Computed values

pair of neutral Cu and Bi atoms in vacuum, lowest electronic state found, head-on collision, by centre-of-mass energy / scalar-relativistic ωB97M-V (remark: not checked against measurements; lacks spin-orbit coupling, which matters here) / r_min at 1 eV 1.925 angstrom / r_min at 3 eV 1.824 angstrom / r_min at 10 eV 1.635 angstrom / r_min at 30 eV 1.414 angstrom / r_min at 100 eV 1.151 angstrom
pair of neutral Na and Re atoms in vacuum, lowest electronic state found, head-on collision, by centre-of-mass energy / scalar-relativistic CCSD(T) (remark: not checked against measurements) / r_min at 300 eV 0.745 angstrom / r_min at 1000 eV 0.529 angstrom / r_min at 3000 eV 0.364 angstrom
pair of neutral N and Cs atoms in vacuum, lowest electronic state found, head-on collision, by centre-of-mass energy / scalar-relativistic MP2 (remark: not checked against measurements) / r_min at 1 eV 1.780 angstrom / r_min at 3 eV 1.585 angstrom / r_min at 10 eV 1.375 angstrom / r_min at 30 eV 1.168 angstrom / r_min at 100 eV 0.924 angstrom / r_min at 300 eV 0.684 angstrom
pair of neutral Ca and Te atoms in vacuum, lowest electronic state found, head-on collision, by centre-of-mass energy / scalar-relativistic LDA (remark: not checked against measurements) / r_min at 1000 eV 0.605 angstrom / r_min at 3000 eV 0.4139 angstrom
pair of neutral Ni and Tl atoms in vacuum, lowest electronic state found, head-on collision, by centre-of-mass energy / scalar-relativistic ωB97M-V (remark: not checked against measurements) / r_min at 300 eV 0.896 angstrom / r_min at 1000 eV 0.664 angstrom / r_min at 3000 eV 0.4883 angstrom
pair of neutral As and Se atoms in vacuum, lowest electronic state found, head-on collision, by centre-of-mass energy / scalar-relativistic ωB97M-V (remark: not checked against measurements) / r_min at 1 eV 1.708 angstrom / r_min at 3 eV 1.648 angstrom / r_min at 10 eV 1.511 angstrom / r_min at 30 eV 1.316 angstrom / r_min at 100 eV 1.050 angstrom / r_min at 300 eV 0.816 angstrom
pair of neutral N and Sn atoms in vacuum, lowest electronic state found, head-on collision, by centre-of-mass energy / scalar-relativistic MP2 (remark: not checked against measurements) / r_min at 1000 eV 0.4487 angstrom / r_min at 3000 eV 0.2872 angstrom
pair of neutral Br and Bi atoms in vacuum, lowest electronic state found, head-on collision, by centre-of-mass energy / scalar-relativistic MP2 (remark: not checked against measurements; lacks spin-orbit coupling, which matters here) / r_min at 1 eV 2.036 angstrom / r_min at 3 eV 1.945 angstrom / r_min at 10 eV 1.765 angstrom / r_min at 30 eV 1.530 angstrom / r_min at 100 eV 1.232 angstrom
pair of neutral H and Sc atoms in vacuum, lowest electronic state found, head-on collision, by centre-of-mass energy / scalar-relativistic LDA (remark: not checked against measurements) / r_min at 1000 eV 0.1378 angstrom / r_min at 3000 eV 0.0658 angstrom
pair of neutral Cu and Br atoms in vacuum, lowest electronic state found, head-on collision, by centre-of-mass energy / scalar-relativistic CCSD(T) (remark: not checked against measurements) / r_min at 1 eV 1.645 angstrom / r_min at 3 eV 1.578 angstrom / r_min at 10 eV 1.434 angstrom / r_min at 30 eV 1.240 angstrom / r_min at 100 eV 1.000 angstrom
pair of neutral Nb and Cd atoms in vacuum, lowest electronic state found, head-on collision, by centre-of-mass energy / scalar-relativistic LDA (remark: not checked against measurements) / r_min at 1 eV 2.141 angstrom / r_min at 3 eV 1.985 angstrom / r_min at 10 eV 1.735 angstrom / r_min at 30 eV 1.470 angstrom / r_min at 100 eV 1.175 angstrom / r_min at 300 eV 0.927 angstrom
an isolated pair of neutral C and Pb atoms, lowest electronic state found, head-on collision, by centre-of-mass energy / scalar-relativistic r2SCAN (remark: not checked against measurements; lacks spin-orbit coupling, which matters here) / r_min at 1 eV 1.589 angstrom / r_min at 3 eV 1.506 angstrom / r_min at 10 eV 1.347 angstrom / r_min at 30 eV 1.146 angstrom / r_min at 100 eV 0.895 angstrom
pair of neutral La and Bi atoms in vacuum, lowest electronic state found, head-on collision, by centre-of-mass energy / scalar-relativistic Hartree-Fock (remark: not checked against measurements) / r_min at 300 eV 1.074 angstrom / r_min at 1000 eV 0.800 angstrom / r_min at 3000 eV 0.586 angstrom
pair of neutral Xe and Lu atoms in vacuum, lowest electronic state found, head-on collision, by centre-of-mass energy / scalar-relativistic LDA (remark: not checked against measurements) / r_min at 1 eV 2.519 angstrom / r_min at 3 eV 2.246 angstrom / r_min at 10 eV 1.918 angstrom / r_min at 30 eV 1.607 angstrom / r_min at 100 eV 1.274 angstrom / r_min at 300 eV 0.997 angstrom
pair of neutral Be and Ne atoms in vacuum, lowest electronic state found, head-on collision, by centre-of-mass energy / scalar-relativistic LDA (remark: not checked against measurements) / r_min at 1 eV 1.588 angstrom / r_min at 3 eV 1.223 angstrom / r_min at 10 eV 0.969 angstrom / r_min at 30 eV 0.770 angstrom / r_min at 100 eV 0.561 angstrom / r_min at 300 eV 0.3617 angstrom
an isolated pair of neutral Ne and Fe atoms, lowest electronic state found, head-on collision, by centre-of-mass energy / scalar-relativistic MP2 (remark: not checked against measurements) / r_min at 1000 eV 0.404 angstrom / r_min at 3000 eV 0.2576 angstrom
pair of neutral B and I atoms in vacuum, lowest electronic state found, head-on collision, by centre-of-mass energy / scalar-relativistic PBE0 (remark: not checked against measurements) / r_min at 1 eV 1.575 angstrom / r_min at 3 eV 1.509 angstrom / r_min at 10 eV 1.362 angstrom / r_min at 30 eV 1.157 angstrom / r_min at 100 eV 0.872 angstrom / r_min at 300 eV 0.630 angstrom
pair of neutral Cu and Re atoms in vacuum, lowest electronic state found, head-on collision, by centre-of-mass energy / scalar-relativistic LDA (remark: not checked against measurements; lacks spin-orbit coupling, which matters here) / r_min at 1 eV 1.797 angstrom / r_min at 3 eV 1.704 angstrom / r_min at 10 eV 1.532 angstrom / r_min at 30 eV 1.321 angstrom / r_min at 100 eV 1.076 angstrom
pair of neutral Be and Pd atoms in vacuum, lowest electronic state found, head-on collision, by centre-of-mass energy / scalar-relativistic Hartree-Fock (remark: not checked against measurements) / r_min at 1000 eV 0.358 angstrom / r_min at 3000 eV 0.2209 angstrom
pair of neutral N and S atoms in vacuum, lowest electronic state found, head-on collision, by centre-of-mass energy / scalar-relativistic CCSD(T) (remark: not checked against measurements) / r_min at 1000 eV 0.3175 angstrom / r_min at 3000 eV 0.1875 angstrom
pair of neutral Ru and Pt atoms in vacuum, lowest electronic state found, head-on collision, by centre-of-mass energy / scalar-relativistic LDA (remark: not checked against measurements) / r_min at 300 eV 0.960 angstrom / r_min at 1000 eV 0.732 angstrom / r_min at 3000 eV 0.538 angstrom
pair of neutral Zr and Lu atoms in vacuum, lowest electronic state found, head-on collision, by centre-of-mass energy / scalar-relativistic Hartree-Fock (remark: not checked against measurements) / r_min at 1000 eV 0.693 angstrom / r_min at 3000 eV 0.513 angstrom
pair of neutral B and Lu atoms in vacuum, lowest electronic state found, head-on collision, by centre-of-mass energy / scalar-relativistic MP2 (remark: not checked against measurements) / r_min at 1 eV 1.636 angstrom / r_min at 3 eV 1.496 angstrom / r_min at 10 eV 1.270 angstrom / r_min at 30 eV 1.047 angstrom / r_min at 100 eV 0.815 angstrom / r_min at 300 eV 0.605 angstrom
pair of neutral Mg and I atoms in vacuum, lowest electronic state found, head-on collision, by centre-of-mass energy / scalar-relativistic Hartree-Fock (remark: not checked against measurements) / r_min at 1 eV 1.996 angstrom / r_min at 3 eV 1.881 angstrom / r_min at 10 eV 1.656 angstrom / r_min at 30 eV 1.366 angstrom / r_min at 100 eV 1.033 angstrom / r_min at 300 eV 0.786 angstrom
an isolated pair of neutral Al atoms, lowest electronic state found, head-on collision, by centre-of-mass energy / scalar-relativistic CCSD(T) (remark: not checked against measurements) / r_min at 1000 eV 0.3669 angstrom / r_min at 3000 eV 0.2257 angstrom
pair of neutral Ca and Ir atoms in vacuum, lowest electronic state found, head-on collision, by centre-of-mass energy / scalar-relativistic ωB97M-V (remark: not checked against measurements) / r_min at 300 eV 0.847 angstrom / r_min at 1000 eV 0.623 angstrom / r_min at 3000 eV 0.4421 angstrom
pair of neutral S and Xe atoms in vacuum, lowest electronic state found, head-on collision, by centre-of-mass energy / scalar-relativistic LDA (remark: not checked against measurements) / r_min at 1 eV 2.014 angstrom / r_min at 3 eV 1.871 angstrom / r_min at 10 eV 1.657 angstrom / r_min at 30 eV 1.422 angstrom / r_min at 100 eV 1.127 angstrom / r_min at 300 eV 0.839 angstrom
an isolated pair of neutral Be and As atoms, lowest electronic state found, head-on collision, by centre-of-mass energy / scalar-relativistic PBE0 (remark: not checked against measurements) / r_min at 1000 eV 0.3123 angstrom / r_min at 3000 eV 0.1879 angstrom
pair of neutral Ne and Mg atoms in vacuum, lowest electronic state found, head-on collision, by centre-of-mass energy / scalar-relativistic r2SCAN (remark: not checked against measurements) / r_min at 1 eV 1.875 angstrom / r_min at 3 eV 1.523 angstrom / r_min at 10 eV 1.242 angstrom / r_min at 30 eV 1.018 angstrom / r_min at 100 eV 0.777 angstrom / r_min at 300 eV 0.515 angstrom
an isolated pair of neutral Ge and Xe atoms, lowest electronic state found, head-on collision, by centre-of-mass energy / scalar-relativistic CCSD(T) (remark: not checked against measurements) / r_min at 1 eV 2.398 angstrom / r_min at 3 eV 2.132 angstrom / r_min at 10 eV 1.810 angstrom / r_min at 30 eV 1.506 angstrom / r_min at 100 eV 1.175 angstrom / r_min at 300 eV 0.911 angstrom
pair of neutral Mg and Ru atoms in vacuum, lowest electronic state found, head-on collision, by centre-of-mass energy / scalar-relativistic ωB97M-V (remark: not checked against measurements) / r_min at 1 eV 1.910 angstrom / r_min at 3 eV 1.754 angstrom / r_min at 10 eV 1.505 angstrom / r_min at 30 eV 1.249 angstrom / r_min at 100 eV 0.979 angstrom / r_min at 300 eV 0.731 angstrom
an isolated pair of neutral Ti and Os atoms, lowest electronic state found, head-on collision, by centre-of-mass energy / scalar-relativistic LDA (remark: not checked against measurements) / r_min at 300 eV 0.837 angstrom / r_min at 1000 eV 0.627 angstrom / r_min at 3000 eV 0.4491 angstrom